r2SCAN+rVV10 run on PbHfO₄ (space group Cmmm), (010)-oriented surface finished: VBM depth below vacuum = 7.56 eV
HSE06 run on CdZn₂S₃ (space group Cc) finished: theoretical energy gap = 2.87 eV
r2SCAN run on Rh3Al2 (space group I4/mmm) finished: mean atomic volume = 13.4 Å^3/atom
r2SCAN run on TlRh₂O₄ (space group Pmmn) finished: bulk modulus B0 = 84 GPa
r2SCAN+rVV10 run on Al₃AsS₃ (space group Cmc2₁), (100)-oriented surface finished: E_surf = 0.76 J m⁻²
r2SCAN+rVV10 run on BaHfTe2 (space group P63/mmc) finished: formation energy per atom = -1.15 eV/atom
r2SCAN run on Ag₄CrSn₃Te₈ (space group R-3m) finished: maximum local moment m_max = 3.52 μ_B, saturation magnetization = 0.09 T, spin polarization ratio at the Fermi energy (absolute value) = 24 %, magnetic energy difference ΔE = E_other − EFM (lowest-energy other order) = 31 meV per magnetic atom
r2SCAN run on CuNbS₃ (space group Pnma) finished: formation energy per atom = -0.90 eV/atom
r2SCAN run on TiTa2Nb2Ni14Te (space group I-4m2), (001) surface, no spin finished: E_vac − EF = 4.55 eV
r2SCAN+rVV10 run on Cs₈PdI₆ (space group P4/mmm), (103)-oriented surface finished: E_surf = 0.21 J m⁻²
r2SCAN run on Li₄Zn₃S₅ (space group R3m) finished: mean atomic volume = 17.8 Å^3/atom
PBEsol run on ThCr2Si2-type SrCo₂Si₂ (space group I4/mmm), (105)-oriented surface, treated as non-magnetic finished: E_surf = 1.47 J m⁻²
r2SCAN run on Zn₂₅Be₂S₂₆ (space group Imm2) finished: formation energy per atom = -0.93 eV/atom
r2SCAN run on CsBaH₃ (space group Pnma) finished: formation energy per atom = -0.41 eV/atom
r2SCAN+rVV10 run on YAl3C3 (space group Pnma), (001) surface finished: E_surf = 1.91 J m⁻²
r2SCAN run on NbFeSn (space group Pnma) finished: minimum anti-site pair energy = 0.56 eV
r2SCAN+rVV10 run on Na₂Zn₁₁S₁₂ (space group P-3m1) finished: G = 32 GPa, Young's modulus = 82 GPa
r2SCAN run on Sc₃Se₄ (space group I4/mmm), (100)-oriented surface finished: E_vac − EF = 3.82 eV
r2SCAN+rVV10 run on BiGeTe2 (space group P-3m1) finished: theoretical density = 6.73 g cm⁻³, energy above the convex hull of competing phases = 108 meV atom⁻¹, cohesive energy (E_coh) = 2.99 eV/atom, Fermi-level density of states = 0.10 per eV per atom
DD-RSH-CAM run on KPb₅ScO₁₂ (space group C2/m) finished: theoretical DD-RSH-CAM band gap = 2.86 eV
r2SCAN run on double perovskite Ba₂ZnMoO₆ finished: mean atomic volume = 13.3 Å^3/atom
HSE06 run on Cs₂Ga₂TeSe₃ (space group P1) finished: theoretical energy gap = 3.06 eV
revTPSS run on NiAu₇ (space group Fm-3m) finished: formation energy per atom = 0.07 eV/atom
r2SCAN run on Ta₄GeC₂Sb₂ (space group P-6m2) finished: mean atomic volume = 17.8 Å^3/atom
HSE06 run on Sc₂CS (space group P6₃/mmc) finished: theoretical energy gap = 0.39 eV
the study of a defect (r2SCAN+rVV10, against HSE06's band edges) run on ordered AlSb₀.₅As₀.₅ (space group P-4m2), point defect Zr_Al finished: defect formation enthalpy at mid-gap EF under the growth conditions most favourable to the defect = 2.23 eV
r2SCAN run on Ag₃TaTe₄ (space group P-43m) finished: mean atomic volume = 33.5 Å^3/atom
r2SCAN run on NbMoO₄ (space group P2/c), (010)-oriented surface finished: E_surf = 1.43 J m⁻²
r2SCAN+U run on vanadyl molybdate (VMoO₅) (space group C2/m) finished: G = 38 GPa, Young's modulus = 98 GPa
r2SCAN+U run on CaCo₇Al₁₆O₃₂ (space group P-43m) finished: formation energy per atom = -2.89 eV/atom
HSE06 with spin-orbit coupling where it matters, at 300 K run on rock-salt baria finished: m*_DOS,e (HSE06) = 1.16 m_e
r2SCAN run on Mg2Cu (space group Fddd), (130) surface finished: E_surf = 1.10 J m⁻²